compound & case & theory & remark & quadrupole coupling C_Q of ²H [MHz] & field-gradient asymmetry η \\
\hline
a-InGaZnO$_{4}$ at a low density of 5.24 g/cm³ & H atom (neighbours Ga at 1.61 Å (which has 3 O), Zn at 1.91 Å (2 O); nearest O at 2.81 and 2.85 Å) at an O vacancy holding two H (charge 0; as two H on metals; the missing O was bonded to 1 In, 1 Ga and 1 Zn; nearest metals Ga at 1.7 Å, Zn at 1.8 Å, In at 2.7 Å, Zn at 2.8 Å and In at 3.5 Å) & LAK on r²SCAN geometries & such values missed their lab check, which had only other elements; a learned potential made the glass & 0.066 & 0.33 \\